Calculated properties

We ran r²SCAN+rVV10 on monoclinic (P21/c) HfO2 with S on 3.12% of the anion sites (stress-free, Hf32O62S2 cell) and found that its mean static permittivity (at fixed strain) is 18.4, its lowest principal static permittivity (at fixed strain) is 15.3, its middle principal static permittivity (at fixed strain) is 19.1 and its highest principal static permittivity (at fixed strain) is 20.8.
When monoclinic Hf0.25Zr0.75O2, space group P21/c, doped with yttrium (6.25% of cation sites) and containing 1.56% compensating oxygen vacancies (fully relaxed, single Zr23Hf7Y2O63 SQS) is calculated with DFT-r2SCAN, the mean static permittivity (at fixed strain) is 19.1, the lowest principal static permittivity (at fixed strain) is 16.3, the middle principal static permittivity (at fixed strain) is 19.7 and the highest principal static permittivity (at fixed strain) is 21.3.
We ran DFT-PBEsol on tetragonal (P42/nmc) ZrO2 with Tb on 12.5% of the cation sites and compensating vacancies on 3.12% of the O sites (stress-free, one quasi-random Zr28Tb4O62 cell) (remark: the same calculation in r2SCAN+rVV10 missed its lab check) and found that its mean static permittivity (at fixed strain) is 37.9, its lowest principal static permittivity (at fixed strain) is 30.9, its middle principal static permittivity (at fixed strain) is 37.0 and its highest principal static permittivity (at fixed strain) is 45.6.
We ran DFT-PBEsol on ZrO2:Ga (Pca2₁, 12.5% cation-site substitution, 3.12% of O sites vacant for charge balance) ((111) film, 0% biaxial strain, one Zr28Ga4O62 SQS) (remark: not checked against measurements; the polar phase is strongly distorted) and found that its mean static permittivity (at fixed strain) is 32.7, its static permittivity normal to the film (at fixed strain) is 38.2, its mean optical permittivity is 5.31, its static permittivity along the long axis a (at fixed strain) is 21.7, its static permittivity along b (at fixed strain) is 31.5 and its static permittivity along the polar axis c (at fixed strain) is 44.8.
When monoclinic (P21/c) ZrO2 with Sc on 12.5% of the cation sites and compensating vacancies on 3.12% of the O sites (clamped to the polar phase's (111) plane at +2% biaxial strain, in its own lowest orientation, one quasi-random Zr28Sc4O62 cell) is calculated with r²SCAN+rVV10 (remark: not checked against measurements), the mean static permittivity (at fixed strain) is 20.6, the static permittivity normal to the film (at fixed strain, with its long axis at about 55° to the film's normal, its twofold axis at about 55° to the film's normal and the normal within its obtuse angle) is 21.7, the mean optical permittivity is 4.91, the lowest principal static permittivity (at fixed strain) is 18.2, the middle principal static permittivity (at fixed strain) is 21.8 and the highest principal static permittivity (at fixed strain) is 21.9.
We ran r²SCAN+rVV10 on polar orthorhombic (Pca21) Hf0.5Zr0.5O2 with N on 3.12% of the anion sites and compensating vacancies on 1.56% of the O sites ((111) film at +2% biaxial strain, one quasi-random Hf16Zr16O61N2 cell) (remark: not checked against measurements) and found that its mean static permittivity (at fixed strain) is 25.3, its static permittivity normal to the film (at fixed strain) is 23.5, its mean optical permittivity is 4.96, its static permittivity along the long axis a (at fixed strain) is 21.6, its static permittivity along b (at fixed strain) is 26.5 and its static permittivity along the polar axis c (at fixed strain) is 27.8.
When Y/W co-substituted ZrO2 (monoclinic, P21/c) with cation fractions of 6.25% and 3.12%, respectively (fully relaxed, single Zr29Y2WO64 SQS) is calculated with DFT-PBEsol, the mean static permittivity (at fixed strain) is 21.2, the lowest principal static permittivity (at fixed strain) is 17.1, the middle principal static permittivity (at fixed strain) is 22.1 and the highest principal static permittivity (at fixed strain) is 24.3.
When Y/W co-substituted HfO2 (monoclinic, P21/c) with cation fractions of 6.25% and 3.12%, respectively (fully relaxed, single Hf29Y2WO64 SQS) is calculated with DFT-r2SCAN, the mean static permittivity (at fixed strain) is 18.4, the lowest principal static permittivity (at fixed strain) is 14.9, the middle principal static permittivity (at fixed strain) is 19.1 and the highest principal static permittivity (at fixed strain) is 21.1.
We ran r²SCAN+rVV10 on Hf0.5Zr0.5O2 in the polar orthorhombic Pca2_1 structure with Gd replacing 12.5% and Si replacing 6.25% of the cations, charge-balanced by vacancies on 3.12% of the O sites (fully relaxed, single Hf13Zr13Gd4Si2O62 SQS) (remark: a more distorted form of the stress-free polar phase is lower) and found that its mean static permittivity (at fixed strain) is 24.9, its static permittivity along the long axis a (at fixed strain) is 20.7, its static permittivity along b (at fixed strain) is 25.0 and its static permittivity along the polar axis c (at fixed strain) is 28.9.
When monoclinic (P21/c) Hf0.5Zr0.5O2 with La on 12.5% of the cation sites and F on 6.25% of the anion sites (stress-free, one quasi-random Hf14Zr14La4O60F4 cell) is calculated with DFT-HSE06, the mean static permittivity (at fixed strain) is 19.6, the lowest principal static permittivity (at fixed strain) is 17.5, the middle principal static permittivity (at fixed strain) is 19.2 and the highest principal static permittivity (at fixed strain) is 22.0.
We ran DFT-HSE06 on tetragonal (P42/nmc) Hf0.25Zr0.75O2:Al with Al at a cation-site fraction of 12.5% and compensating V_O at an O-site fraction of 3.12% (fully relaxed, single Zr21Hf7Al4O62 SQS) (remark: the same calculation in r2SCAN+rVV10 missed its lab check; the tetragonal cell is distorted, and is tetragonal only on average) and found that its mean static permittivity (at fixed strain) is 26.2, its lowest principal static permittivity (at fixed strain) is 21.2, its middle principal static permittivity (at fixed strain) is 27.3 and its highest principal static permittivity (at fixed strain) is 30.0.
When HfO2 in the tetragonal P42/nmc phase with 6.25% aluminum and 3.12% molybdenum substitution on the cation sublattice (fully relaxed, single Hf29Al2MoO64 SQS) is calculated with DFT (LDA) (remark: the same calculation in r2SCAN+rVV10 missed its lab check; the tetragonal cell is distorted, and is tetragonal only on average; functionals disagree widely; the atoms moved further after the cell was relaxed, which leaves some stress), the mean static permittivity (at fixed strain) is 44.6, the lowest principal static permittivity (at fixed strain) is 19.2, the middle principal static permittivity (at fixed strain) is 46.7 and the highest principal static permittivity (at fixed strain) is 67.7.
When tetragonal (P42/nmc) HfO2:Tb with Tb at a cation-site fraction of 6.25% and compensating V_O at an O-site fraction of 1.56% (fully relaxed, single Hf30Tb2O63 SQS) is calculated with DFT-r2SCAN (remark: the same calculation in r2SCAN+rVV10 missed its lab check; the tetragonal cell is distorted, and is tetragonal only on average; functionals disagree widely; the atoms moved further after the cell was relaxed, which leaves some stress), the mean static permittivity (at fixed strain) is 44.0, the lowest principal static permittivity (at fixed strain) is 19.8, the middle principal static permittivity (at fixed strain) is 40.3 and the highest principal static permittivity (at fixed strain) is 71.8.
When cation-codoped polar orthorhombic HfO2 containing Sc (3.12% of cation sites) and P (3.12% of cation sites) (fully relaxed, single Hf30ScPO64 SQS) is calculated with DFT-r2SCAN, the mean static permittivity (at fixed strain) is 22.1, the static permittivity along the long axis a (at fixed strain) is 19.2, the static permittivity along b (at fixed strain) is 23.3 and the static permittivity along the polar axis c (at fixed strain) is 23.9.
When W-substituted SrHfO3 perovskite (1 W replacing Hf, 1 Sr vacancy, 8-f.u. cell) (most stable configuration found, fully relaxed, P1 symmetry, pseudocubic a ≤ b ≤ c, clamped single-domain values at 0 K) is calculated with DFT (LDA) (remark: the same calculation in r2SCAN+rVV10 missed its lab check; the cell is polar, so this may be a frozen ferroelectric's response), the mean static permittivity is 34.1, the static permittivity along a is 37.8, the static permittivity along b is 34.7 and the static permittivity along c is 29.7.
We ran r²SCAN+rVV10 on ZrO2 (monoclinic, P21/c) with anion-site fractions of 1.56% N and 1.56% H (relaxed lattice, Zr32O62NH simulation cell) and found that its mean static permittivity (at fixed strain) is 19.6, its lowest principal static permittivity (at fixed strain) is 16.3, its middle principal static permittivity (at fixed strain) is 20.7 and its highest principal static permittivity (at fixed strain) is 21.9.